Simulation summary

crystal	symmetry	method	magnetic moment [Bohr magnetons per atom]
Ti3GaN4	I4/mmm	r²SCAN	0.0
Pt5Sr3Ba	Pmc21	r²SCAN	0.0
Ga2O5Se	P21/c	r²SCAN+rVV10	0.0
Mg2BaTe3	Pmn21	r²SCAN	0.0
Ge4Se3S	Pmn21	r²SCANh	0.0
TiGa2MgO6	Pna21	r²SCAN	0.0
IrRuFe	P3m1	r²SCAN	0.0
ZnCoB	Cmcm	r²SCAN	0.0
cadmium polonide (CdPo)	P42/mnm	r²SCAN	0.0
PtIn2GeS5	P-1	r²SCAN+rVV10	0.0
BeAg2F6	P2/c	r²SCAN	0.0
Sn4Pt	Ccce	r²SCAN	0.0